When C1 Ge2 Pb1 [P3m1] (at 4 GPa) is calculated with LDA, the cell volume per atom is 17.8 A^3/atom.